HSE12s gives FeCo3Ga2 (P4/mmm) (remark: doubtful: the cells may be in different spin or electronic states, so their differences needn't come from the stated change) a net moment of 1.37 μB per atom.

PBEsol gives the (010) facet of V5MnRu6 (Cmmm, orthorhombic) (film thickness 6.3 Å) (remark: not the ground state) a net moment of 0.24 μB per atom.

HISS gives the (100) facet of EuHBr (P4/nmm, tetragonal) (film thickness 8.1 Å) a net moment of 2.33 μB per atom.

HSE06 predicts that Ba2ScTiO6 (Fm-3m, cubic) has a net moment of 0.10 μB per atom.

r2SCAN predicts that the (110) facet of FeZn2 (I4/mmm, tetragonal) (film thickness 3.6 Å) has a net moment of 0.89 μB per atom.

PBEsol gives EuCdPb (P63mc, hexagonal) a net moment of 2.34 μB per atom.

PBEsol predicts that a (100) film of CaFe2SiP (thickness ≈ 8 Å) has a net moment of 0.31 μB per atom.

r2SCAN predicts that Sc2MnCo2Al (C2/m, monoclinic) has a net moment of 0.64 μB per atom.